First-principles data

We ran DFT-r2SCAN on X1-Nd$_{2}$SiO$_{5}$ (at 300 K) and found that its a-axis lattice thermal conductivity of a single 100 nm grain is 2.3 W/mK, its κ$_{L}$ along b in a single 100 nm grain is 2.1 W/mK and its κ$_{L}$ ∥ c (within one 100 nm grain) is 2.8 W/mK.
When PSe (space group P21/c) (at 300 K) is calculated with r2SCAN+rVV10, the a-axis lattice thermal conductivity of a single 100 nm grain is 0.30 W/mK, the κ$_{L}$ along b in a single 100 nm grain is 1.3 W/mK and the κ$_{L}$ ∥ c (within one 100 nm grain) is 0.26 W/mK.
When Ca3GaN3 (space group P63/m) (at 300 K) is calculated with DFT-r2SCAN, the a-axis lattice thermal conductivity of a single 100 nm grain is 4.2 W/mK, the κ$_{L}$ along b in a single 100 nm grain is 4.2 W/mK and the κ$_{L}$ ∥ c (within one 100 nm grain) is 5.0 W/mK.
We ran r2SCAN+rVV10 on SrAl$_{2}$Sb$_{2}$ (space group R$\bar{3}$m) (at 300 K) and found that its a-axis lattice thermal conductivity of a single 100 nm grain is 7.0 W/mK, its κ$_{L}$ along b in a single 100 nm grain is 7.0 W/mK and its κ$_{L}$ ∥ c (within one 100 nm grain) is 5.8 W/mK.
When La2HfO5 (space group Pnma) (at 600 K) is calculated with DFT-r2SCAN, the a-axis lattice thermal conductivity of a single 100 nm grain is 1.6 W/mK, the κ$_{L}$ along b in a single 100 nm grain is 3.4 W/mK and the κ$_{L}$ ∥ c (within one 100 nm grain) is 1.5 W/mK.
When Ba$_{3}$NiSn$_{2}$O$_{9}$ (space group P$\bar{3}$m1) (at 300 K) is calculated with r2SCAN+U, the a-axis lattice thermal conductivity of a single 100 nm grain is 2.9 W/mK, the κ$_{L}$ along b in a single 100 nm grain is 2.9 W/mK and the κ$_{L}$ ∥ c (within one 100 nm grain) is 2.5 W/mK.
We ran r2SCAN+U on MgMn2O4 (space group I41/a) (at 300 K) and found that its a-axis lattice thermal conductivity of a single 100 nm grain is 8.4 W/mK, its κ$_{L}$ along b in a single 100 nm grain is 8.4 W/mK and its κ$_{L}$ ∥ c (within one 100 nm grain) is 9.6 W/mK.
When MnGaTaO$_{6}$ (space group P4$_{2}$nm) (at 600 K) is calculated with r2SCAN+U, the a-axis lattice thermal conductivity of a single 100 nm grain is 3.8 W/mK, the κ$_{L}$ along b in a single 100 nm grain is 3.8 W/mK and the κ$_{L}$ ∥ c (within one 100 nm grain) is 3.5 W/mK.
When Mg3IrO6 (space group R-3) (at 600 K) is calculated with DFT-r2SCAN, the a-axis lattice thermal conductivity of a single 100 nm grain is 2.6 W/mK, the κ$_{L}$ along b in a single 100 nm grain is 2.6 W/mK and the κ$_{L}$ ∥ c (within one 100 nm grain) is 2.3 W/mK.
We ran r2SCAN+U+rVV10 on FeIrBr$_{6}$ (space group P$\bar{3}$1c) (at 600 K) and found that its a-axis lattice thermal conductivity of a single 100 nm grain is 1.5 W/mK, its κ$_{L}$ along b in a single 100 nm grain is 1.5 W/mK and its κ$_{L}$ ∥ c (within one 100 nm grain) is 0.31 W/mK.
We ran r2SCAN+rVV10 on Ba$_{2}$ZnBiAs (space group P2$_{1}$/m) (at 300 K) and found that its a-axis lattice thermal conductivity of a single 100 nm grain is 0.54 W/mK, its κ$_{L}$ along b in a single 100 nm grain is 1.6 W/mK and its κ$_{L}$ ∥ c (within one 100 nm grain) is 0.66 W/mK.
When MoBr3 (space group P63/mcm) (at 300 K) is calculated with r2SCAN+U+rVV10, the a-axis lattice thermal conductivity of a single 100 nm grain is 0.49 W/mK, the κ$_{L}$ along b in a single 100 nm grain is 0.49 W/mK and the κ$_{L}$ ∥ c (within one 100 nm grain) is 8.3 W/mK.